First-principles data

- h-BN in P63/mmc, vacancy of B, at the measured lattice, charge -1, spin 1, about D3h symmetry, nucleus: B with 3 N at 1.44 to 1.45 Å, 3.77 Å from the atom with the most spin, mean of 6 alike: r²SCAN on HSE06 geometries boron-11 quadrupole coupling constant (QCC) 3.72 MHz, spin density integrated over the atom's Voronoi cell 0.004 electrons
- 4H-SiC, boron at the carbon position (B_C), 4H polytype, charge 0, spin 1/2, on the quasi-cubic site of C, about C1 symmetry, nucleus: B with 4 Si at 1.92 to 1.99 Å, part of the defect and with the most spin: HSE06 boron-11 quadrupole coupling constant (QCC) 2.04 MHz, η 0.16, spin density integrated over the atom's Voronoi cell 0.326 electrons, l = 0 projected spin population in the atom's PAW sphere 0.009 electrons, p-projected spin magnetization within the atom's PAW sphere 0.188 electrons